1. Zr3Al3C5 [P63/mmc, no. 194], -1.5% strain applied along the [1-100] axis: PET-OMat-S (machine-learned potential) energy relative to the unstrained cell 3.019 meV/atom, uniaxial stress, positive in tension -5.278 GPa
2. BaMgHfTiO6 [Pmmm, no. 47]: SevenNet-l3i5 (machine-learned potential) lowest optical phonon at the zone centre (negative if imaginary) -258.5 cm⁻¹
3. LuYAl2O6 [R32, no. 155], under 1.5 GPa pressure: DFT-PBE hole mass (harmonic mean over directions) 0.915 m_e
4. Ge3Si3N8 [Pm, no. 6], (100) in-plane biaxial strain of +1.5%: HSE06@PBE calculated band gap 4.3 eV
5. Mg3N2O8 [P21/c], +2% uniaxial strain along [001]: DFT-PBE volume 11 Å³/atom
6. Al2PAs [P-4m2, no. 115]: PBEsol+D3(BJ)+SOC hole mass (harmonic mean over directions) 0.302 m_e
7. LiNbO3-type magnesium metasilicate: DFT-PBE hole mass (harmonic mean over directions) 1.832 m_e, shear modulus (Hill average) 137.6 GPa, Young's modulus (Hill average) 339.8 GPa, elastic constant C11 445.7 GPa, elastic constant C12 148.1 GPa; vs experiment: MgSiO3 (Ca-poor pyroxene): shear modulus = 76 GPa; MgSiO3 (phase not stated): Young's modulus = 90 GPa (ceramic)
8. Ge2Al2Te5 [P-3m1, no. 164]: PW91 calculated band gap 0.0 eV
9. Ba2SrZr3O9 [P4/mmm, no. 123]: rigid-ion Morse (force field) (remark: without LO-TO splitting) top optical phonon 880 cm-1
10. YBaPI2 [P-6m2, no. 187], under 6 GPa pressure: DFT-PBE mean electron mass 1.26 m_e
11. Ga2AlPAs2 [P3m1, no. 156], (11-20) in-plane biaxial strain of -1.5%: DFT-PBEsol mean electron mass 0.35 m_e
12. lanthanum aluminate (LaAlO3) [R3, no. 146]: DFT-PBEsol calculated band gap 4.0 eV; vs experiment: LaAlO3 (perovskite): band gap = 5.6 eV (d-state bandgap)